Calculated properties

hafnium titanate in P2/c by PBE -> calculated energy band gap 3.16 eV [experiment: HfTiO4 (orthorhombic, Pbcn): optical gap 3.42 eV (film, as deposited, indirect allowed transition, XPS Hf:Ti 0.48:0.52, optical absorption)]
AgC₂Rb in P6̄m2 by DD-RSH-CAM with spin-orbit coupling -> calculated energy band gap 5.87 eV
ClI₄InSn₂ in Fmm2 by an optimally tuned hybrid with spin-orbit coupling -> calculated energy band gap 2.14 eV
AlLiSiTe₄ in I4̄ by HSE06 -> calculated energy band gap 1.97 eV
Fe₃(HPO₄)₂(OH)₅·2H₂O in P1 by r2SCAN+U+rVV10 -> calculated energy band gap 2.77 eV
Cu₂Hg₂S₃ in C2 by HSE06 -> calculated energy band gap 1.60 eV
K3BS3 in R3m by GW (G₀W₀@r2SCAN) -> calculated energy band gap 4.22 eV
CrF₇NaZr in Cmcm by r2SCAN+U -> calculated energy band gap 2.01 eV